Calculated properties

germanium dangling bond with two Si back-bonds and one Ge back-bond near the SiO$_{2}$/Si$_{0.25}$Ge$_{0.75}$(001) interface, Si$_{0.25}$Ge$_{0.75}$ relaxed, 0.9 Å into the Si0.25Ge0.75 from interface 1, total charge 0, reaction: Ge-H + H2O → Ge-OH + H2 by HISS (remark: one path at one site in one model; not checked against measurements) -> relative energy of the transition structure (zero: neutral passivated defect alone + gaseous H$_{2}$O) 2.06 eV
SiO2 on Si0.75Ge0.25(001) strained to Si, Si dangling bond (backed by two Si and one Ge, a model of the Pb1 centre) near the interface, 1.0 Å into the Si0.75Ge0.25 from interface 1, total charge 0, reaction: Si-F + H2O → Si-OH + HF by HSE (remark: one path at one site in one model; a higher saddle may be missing; not checked against measurements) -> relative energy of the transition structure (zero: neutral passivated defect alone + gaseous H$_{2}$O) 1.42 eV